Within rev-vdW-DF2, the band of the bend of OH bonded to Si (mixed with the Si-O stretch of OH bonded to Si; motion of the slab's own bonds; the 2nd highest in wavenumber of 3 such; one mode per cell) at the reacting site before the step B-O-H* + HfCl4 → B-O-HfCl3* + HCl (earlier: BCl3 binds at O-H and loses Cl as HCl, then H2O replaces the grafted group's Cl with OH, releasing HCl (twice)) on α-cristobalite SiO2(101) with 4.9 single silanols per nm² (1.6 nm² cell) (remark: such values missed their lab check in r2SCAN+rVV10) is found to have a harmonic wavenumber of 932 cm-1.

The band of the O-H stretch of OH bonded to Hf (one mode per cell) at the reacting site before the step O-H* + Ru(EtCp)(dmpd) → O-Ru(EtCp)* + Hdmpd (dmpd = 2,4-dimethylpentadienyl) on hydroxylated m-HfO2(-111) surface (OH coverage: 2.3 nm⁻² terminal, 2.3 nm⁻² bridging) (cell area 1.3 nm²) was studied in r2SCAN+rVV10 (remark: such values missed their lab check in r2SCAN+rVV10), where its harmonic wavenumber equals 3809 cm-1, its anharmonic wavenumber (Morse estimate) equals 3623 cm-1 and its harmonic wavenumber with D in place of H equals 2772 cm-1.

Within rev-vdW-DF2, the band of the bend of OH bonded to Si (mixed with the motion of the slab's own bonds; Si-O stretch of OH bonded to Si; 9 modes per cell) on OH-functionalized Si(111) surface with one group bonded to each top-layer Si (cell area 1.2 nm²) (remark: an idealized termination) is found to have a harmonic wavenumber (intensity-weighted mean) of 928 cm-1.